Calculated properties

formula, space group, case, functional, remark, result
non-crystalline Ta₂O₅ with 4.7 surface OH per nm², -, "reaction O-Ti(OiPr)3* + H2O → O-Ti(OH)(OiPr)2* + iPrOH (co-reactant's ligand exchange; following O-H* + Ti(OiPr)4 → O-Ti(OiPr)3* + iPrOH; the grafted Ti is bonded to two O and one OH of the surface), 1.27 nm² supercell", transition-state theory on HSE06-D3(BJ)//r2SCAN+rVV10, r2SCAN+rVV10 missed its lab check on barriers; one patch of a glass that a learned potential made; the barrier may be largely the molecule's release from another site; the products lie above the transition state, "log10 of the gas-surface reaction rate in s⁻¹ per free site at a reactant gas pressure of 1 Torr and 100 °C -1.5; log10 of the gas-surface reaction rate in s⁻¹ per free site at a reactant gas pressure of 1 Torr and 200 °C -0.8; log10 of the gas-surface reaction rate in s⁻¹ per free site at a reactant gas pressure of 1 Torr and 300 °C -0.3; log10 of the gas-surface reaction rate in s⁻¹ per free site at a reactant gas pressure of 1 Torr and 400 °C 0.1; base-10 logarithm of the rate constant (s⁻¹) at 100 °C, with the adsorbed state as the initial state 1.6; base-10 logarithm of the rate constant (s⁻¹) at 200 °C, with the adsorbed state as the initial state 3.9"
3C-carborundum, F4̄3m, "beryllium substitutional on silicon, 3C polytype, charge 0, spin 1, about C2v symmetry, nucleus: C with 3 Si at 1.87 Å and 1 Be at 2.11 Å, with the most spin, mean of 2 alike", HSE06, -, A(¹³C) principal value (smallest in magnitude) 6.15 MHz; principal ¹³C hyperfine coupling constant of intermediate magnitude 8.60 MHz; largest-magnitude principal value of the ¹³C hyperfine tensor 73.4 MHz; core contribution to A_iso(¹³C) -26.2 MHz
Ta substituting for Al at the Σ3 (111)[11̄0] symmetric tilt grain boundary in NiAl with the CsCl structure, -, solute concentration at the boundary of 1 atom/0.57 nm², PBEsol, not checked against measurements; the fracture surfaces are metastable, "solute-induced change in the work of separation per solute atom in the Rice-Wang model, solute staying where cleavage leaves it (negative = embrittling) 1.30 eV"
"chlorinated monoclinic HfO2(-111), with 2.3 terminal Cl and 6.9 bridging Cl per nm²", -, "one impact of a neutral 50 eV Ar atom, incident along the normal, aimed at a point 0.1 Å from the middle of the widest gap between the top atoms, on a line that passes 0.14 Å from O 0.6 Å below the top and 1.89 Å from Hf 0.1 Å below the top, slab at 0 K", r2SCAN, "not checked against measurements; the slab is thin for this impact; one trajectory, not a mean", "long-term energy change, relaxed Ar-bearing slab and sputtered species at rest, relative to the intact slab plus the free Ar projectile 6.28 eV"
product-side complex on the gas-phase ligand-exchange pathway from W(CH₃)₃F₃ + Al(CH₃)₃ to W(CH₃)₄F₂ + Al(CH₃)₂F, -, calculated as a singlet, r2SCAN-D4//ωB97X-D3(BJ), not checked against measurements, ΔH(298 K) relative to separated reactants -154.4 kJ/mol
α-cristobalite SiO2(101) with 4.9 single silanols per nm², -, "reaction O-AlMe(OiPr)* + N2O → O-Al(OMe)(OiPr)* + N2 (oxidant's insertion; following O-H* + AlMe2(OiPr) → O-AlMe(OiPr)* + CH4; the grafted Al is bonded to one O and one OH of the surface), 1.63 nm² cell", r2SCAN+rVV10, not checked against measurements, "reaction barrier with respect to the adsorbed initial state 1.76 eV; transition state energy E_TS referenced to the non-interacting reactants 1.46 eV; transition-state energy relative to the adsorbed products 4.71 eV; overall E_a (max. rise from any state to a later state, incl. desorption) 1.76 eV"
the reaction MoO2(acac)2* → MoO(acac)2* + O* on Mo(110) precovered with 11.4 Si per nm², -, "1.75 nm² cell, acac: acetylacetonate", harmonic transition-state theory on rev-vdW-DF2, "this method missed its lab check on clean surfaces' barriers; the surface itself rearranges; only an estimate, as no saddle converged; may be too fast, as any rise to the separated fragments isn't counted", log10 of the rate constant of the forward reaction in s⁻¹ at 200 °C -1.4; log10 of the rate constant of the forward reaction in s⁻¹ at 300 °C 1.0; log10 of the rate constant of the forward reaction in s⁻¹ at 400 °C 2.7; log10 of the reactive sticking probability at 300 °C 0.0
"Si0.5Ge0.5(100)-(2×1), with one Cl on each dimer atom", -, "one impact of a neutral 15 eV Ar atom, incident along the normal, aimed at a point 0.1 Å from the highest Si atom, on a line that passes 0.64 Å from Cl 1.9 Å above the top and 0.10 Å from Si at the top, slab at 0 K, depths below the host's highest atom, negative above it", r2SCAN molecular dynamics, "one trajectory, not a mean", r(projectile–nearest atom) at t = 60 fs 2.62 Å; r(projectile–nearest atom) at t = 98.3 fs 2.93 Å; r(projectile–nearest atom) at t = 182.3 fs 3.39 Å; r(projectile–nearest atom) at t = 266.3 fs 3.48 Å; r(projectile–nearest atom) at t = 350.3 fs 3.79 Å; r(projectile–nearest atom) at t = 434.3 fs 4.06 Å
a Ge vacancy near the interface of SiO2 on Si0.5Ge0.5(001) strained to Si, -, "6.2 Å into the Si0.5Ge0.5 from interface 2, at a site bonded to 2 Ge + 2 Si", TASK, one site in one model; a nearby site is lower; a lower state of another sort isn't counted; not converged with the cell's size; the same calculation in HSE06 missed its lab check, effective correlation energy U for defect charge q = -2 0.99 eV
amorphous In-Ga-Zn oxide (In:Ga:Zn = 4:2:3), -, O atom (of those within 4 Å) whose 1s level changes most at an O vacancy (charge +2), r2SCAN with a full core hole, such values missed their lab check; a learned potential made the glass; some sites aren't minima in HSE06; some sites include a lasting rearrangement of the glass, "spread (1 s.d.) of the shift in the centre of gravity of the O K-edge absorption among 24 sites 0.19 eV; mean O K-edge center-of-mass shift with respect to the defect-free structure at the same site, 5 sites bonded to 2 In, 1 Ga and 1 Zn 0.04 eV; O K-edge XAS centroid shift versus the same atom in the defect-free cell, averaged over 3 sites with 3 In neighbours -0.06 eV; O K-edge XAS center-of-mass shift vs. the same atom with no defect (avg. of the 3 sites with 3 O–In and 1 O–Zn bonds) -0.08 eV"
alpha-gallium mononitride, -, "calcium–vacancy complex (Ca(Ga)–Vac(N)), charge +1, spin 1/2, about Cs symmetry, nucleus: Ga with 4 N at 1.93 to 2.03 Å, 6.27 Å from the atom with the most spin", PBEsol on HSE06 geometries, -, ⁶⁹Ga quadrupole coupling constant 19.5 MHz; N↑ − N↓ in the atom's Voronoi cell 0.003 electrons
LaCl₃ (bulk), P63/m, etch reaction LaCl3(s) + Htfac(g) → LaCl2(tfac)(g) + HCl(g) (tfac = trifluoroacetylacetonate), RPBE//r2SCAN+rVV10, only r2SCAN+rVV10 has a lab check's verdict, energy of the overall reaction per atom removed 1.11 eV
one additional C atom incorporated in an amorphous Ti₃₅Si₂₂N₄₃ matrix, -, mean value for the set of cells, r2SCAN on a learned potential's geometries, "a learned potential made the glass; too high, as those sites weren't relaxed in DFT", "median relative site energy vs. the most stable site, other sites only 2.65 eV"
CuAu-type InGaAs₂, -, "gold substitutional on gallium, atomically ordered alloy, global-minimum geometry for each charge state q", HSE06, the spin is unsure; not checked against measurements, (0/−1) acceptor level above the valence band 0.32 eV; rate of change with pressure of E_T − E_V for the (0/-1) level 9 meV/GPa; pressure coefficient of the energy separation from the (0/-1) level up to the CBM 95 meV/GPa
bare rutile GeO2(110), -, "etch step SOCl2(g) → Cl (on 1 Ge) + SOCl (on 1 Ge and 1 O) (SOCl2 breaking its S-Cl bond), 1.07 nm² cell", r2SCAN+rVV10, sensitive to the slab's thickness; charges from the smooth valence density, combined Bader charge at the saddle point of the atoms originally in the gas phase 0.03 e; total Bader charge of the gas-derived atoms in the adsorbed product state 0.14 e
reaction CH₃OH* → CH₃* + OH* on Ir(111) precovered with 1.9 (Cp) per nm², -, supercell area of 1.61 nm², optB88-vdW//rev-vdW-DF2, the same calculation in rev-vdW-DF2 missed its lab check on clean surfaces' barriers; the layer has a lower arrangement that the search missed; it binds differently on the clean surface; the clean surface's cell may differ in width, "ΔE_a,app (covered − clean), with gas-phase reference states -0.17 eV"
additional silicon atom in the amorphous Ta₃₉Al₁₄N₄₇ matrix, -, "largest interstitial voids as initial sites, relaxed, arithmetic mean over sites", r2SCAN, this method missed its lab check; a learned potential made the glass; some hops end in hardly any well; single hops understate the barrier to diffusion, activation energy of the lowest-barrier elementary jump 1.24 eV; solution energy at the easiest hop's saddle against bulk Si 2.92 eV
HfF₄ (1̄11) surface, -, "reaction Hf(hfac)* + 3 F* → Hf vacancy + HfF3(hfac)(g) at a top Hf atom (originally bonded to 6 F), 1.78 nm² supercell", rev-vdW-DF2//r2SCAN+rVV10, not checked against measurements, E_des of the etch product 2.66 eV
amorphous InGaZnO4 (cooled at 3 K/ps), -, "O atom (bonded to 1 In, 1 Ga and 2 Zn; 3.80 Å from the defect) at an O vacancy (charge +2; the missing O was bonded to 2 In and 1 Ga; nearest metals Ga at 2.3 Å, In at 2.5 Å, Zn at 2.6 Å, In at 2.9 Å and Zn at 3.2 Å)", r2SCAN, "not checked against measurements; a learned potential made the glass; includes a lasting rearrangement of the glass; without the cell's charged background, about 0.2 eV higher per unit of positive charge; with the core hole its sign may differ", O 1s BE shift (initial state only) vs. mean O BE of the defect-free film 0.47 eV; initial-state O 1s core-level shift (CLS) from the same atom's binding energy in the pristine structure 0.12 eV
CH₃C(C)NH₂* dissociation to CH₃C(C)NH* + H* at the (111) surface of platinum, -, -, harmonic transition-state theory on optB88-vdW//rev-vdW-DF2, the same calculation in rev-vdW-DF2 missed its lab check on barriers, "log10 of the rate constant of the forward reaction in s⁻¹ at 200 °C 3.7; log10 of the rate constant of the forward reaction in s⁻¹ at 300 °C 5.4; log10 of the rate constant of the forward reaction in s⁻¹ at 400 °C 6.6; log₁₀(k_−1/s⁻¹), reverse step, per site with θ = 1 for each reacting adsorbate, T = 300 °C 10.0"
corundum (aluminum(III) oxide), -, "chlorine–yttrium complex (Cl(O)–Y(Al)), charge 0, spin 1/2, about C1 symmetry, nucleus: Cl with 3 Al at 2.12 to 2.24 Å and 1 Y at 2.44 Å, part of the defect, 2.44 Å from the atom with the most spin", HSE06, this charge is never the stable one; the isotropic part lacks core polarization; in a test radical the isotropic part was over 25% off the all-electron value, isotropic hyperfine parameter A_iso of chlorine-35 10.8 MHz; anisotropic HFCC b for ³⁵Cl (A∥ = a_iso + 2b) -1.13 MHz
a-InGaO (In:Ga = 1:1), -, "O atom (bonded to 1 In and 2 Ga; 3.71 Å from the defect) at an O vacancy holding one H (charge +1; as H on metal; the missing O was bonded to 1 In and 2 Ga; nearest metals Ga at 1.9 Å, In at 2.2 Å, Ga at 2.4 Å, Ga at 2.9 Å and Ga at 3.5 Å)", r2SCAN, such values missed their lab check; a learned potential made the glass, ¹⁷O quadrupole coupling C_Q (eQV_zz/h) 4.38 MHz; electric-field-gradient (EFG) asymmetry η 0.44
c-boron nitride, -, "antisite nitrogen on the boron sublattice, charge +1, spin 1/2, about C3v symmetry, nucleus: B with 4 N at 1.54 to 1.63 Å, 3.12 Å from the atom with the most spin, mean of 6 alike", DD-PBE0 on HSE06 geometries, -, ¹¹B isotropic HFCC 0.73 MHz; dipolar hyperfine coupling T of ¹¹B (A∥ = a_iso + 2T) 0.84 MHz; nuclear quadrupole coupling constant of ¹¹B 0.98 MHz; N↑ − N↓ in the atom's Voronoi cell 0.002 electrons
"perovskite SrHfO₃:Zn,Ta (1 Zn_Hf + 2 Ta_Hf per 8 f.u.)", -, "minimum-energy arrangement found, unstressed, SG P1̄, axes of the pseudocubic cell labeled a ≤ b ≤ c, single domain, T = 0 K, fixed strain", LDA, not checked against measurements, differential permittivity along b averaged over fields from −1 to +1 MV/cm 33.7; induced polarization ΔP along b at E = 1 MV/cm 2.90 μC cm⁻²; energy-storage density W at E = 1 MV/cm (E ∥ b) 1.44 J/cm³